Simulation summary

Ir2PtNiSi4 (space group Pm) was studied in rSCAN, where its density of electronic states g(E) within roughly 0.2 eV on either side of the Fermi level equals 0.218 states/eV per atom.

Within GGA-PBEsol, theta-TaN (space group P-6m2) (-2% biaxial strain in the (0001) plane) is found to have a density of electronic states g(E) within roughly 0.2 eV on either side of the Fermi level of 0.033 states/eV per atom, a total energy per atom referenced to zero strain of 24.26 meV per atom and a ⟨σ_∥⟩ (tension positive) of -18.15 GPa.

rhombohedral Zr₄WC₅ (space group R-3m, #166) (+3% [0001] uniaxial strain) was studied in GGA-PBEsol, where its density of electronic states g(E) within roughly 0.2 eV on either side of the Fermi level equals 0.225 states/eV per atom, its total energy per atom referenced to zero strain equals 13.13 meV per atom and its uniaxial stress σ (positive in tension) equals 11.94 GPa.

Within r2SCAN meta-GGA, L12 MnNi₃ (space group Pm-3m, #221) is found to have a density of electronic states g(E) within roughly 0.2 eV on either side of the Fermi level of 0.475 states/eV per atom, a Fermi velocity averaged over the Fermi surface of 4.680 10⁵ m/s, a spin polarization around the Fermi energy of -19.91 % and a maximum site-projected spin moment of 3.561 μB. Experiment gives it an ordered moment of 3.18 μB (powder, for Mn, ordered, W = 0.905, neutron diffraction).

hexagonal GdNi₅ (space group P6/mmm, #191) was studied in GGA-PBEsol, where its density of electronic states g(E) within roughly 0.2 eV on either side of the Fermi level equals 1.110 states/eV per atom, its spin polarization around the Fermi energy equals -12.40 % and its maximum site-projected spin moment equals 6.869 μB.

orthorhombic ZrSnSe₄ (space group Cmmm, #65) (at a pressure of 1.5 GPa) was studied in LAK, where its density of electronic states g(E) within roughly 0.2 eV on either side of the Fermi level equals 0.106 states/eV per atom.

Within GGA-PBE, rhombohedral PtCu (space group R-3m, #166) (at the lattice parameters of PtAg) (remark: doubtful) is found to have a density of electronic states g(E) within roughly 0.2 eV on either side of the Fermi level of 0.471 states/eV per atom.

Within GGA-PBEsol, trigonal PbSnZnTe₃ (space group P3m1, #156) (remark: doubtful) is found to have a density of electronic states g(E) within roughly 0.2 eV on either side of the Fermi level of 0.131 states/eV per atom.